| Formula | System | Functional | Remark | Result |
|---|---|---|---|---|
| α-cristobalite SiO2(101) at a hydroxyl coverage of 4.9 nm⁻² (one OH per silanol Si) | reaction O-H* + AlH3(NEtMe2) → O-AlH2(NEtMe2)* + H2 (first ligand exchange), 1.63 nm² cell | r²SCAN+rVV10 | - | highest occupied level of the slab (before the step, relative to vacuum) -8.31 eV; lowest unoccupied level of the slab (before the step, relative to vacuum) -1.60 eV; change in the cell's outward dipole (at the transition state, from the surface before the step) 0.25 e Å |
| H-terminated Si(100)-(2×1) (one H per dimer atom) | etch step (*Si)2(*SiH)SiH + H2O2(g) → (*Si)(*SiH)SiH(OH) + *Si(OH) (H2O2 breaking the Si-Si back bond; biaxially strained by -2%), 1.14 nm² cell | r²SCAN+rVV10 | its k-points omit Γ, so the gap may be too wide | highest occupied level of the slab (before the step, relative to vacuum) -5.05 eV; lowest unoccupied level of the slab (before the step, relative to vacuum) -3.39 eV; highest occupied level of the slab (after the step, with any gaseous product gone, relative to vacuum) -4.89 eV; lowest unoccupied level of the slab (after the step, with any gaseous product gone, relative to vacuum) -3.23 eV |
| Ge(111):H (1 H per top Ge) | etch step (*Ge)3GeH + F(g) → (*Ge)3Ge• + HF(g) (F• taking H), 1.25 nm² cell | r²SCAN+rVV10 | its k-points omit Γ, so the gap may be too wide | highest occupied level of the slab (before the step, relative to vacuum) -4.69 eV; lowest unoccupied level of the slab (before the step, relative to vacuum) -3.21 eV; highest occupied level of the slab (after the step, with any gaseous product gone, relative to vacuum) -4.71 eV; lowest unoccupied level of the slab (after the step, with any gaseous product gone, relative to vacuum) -4.13 eV |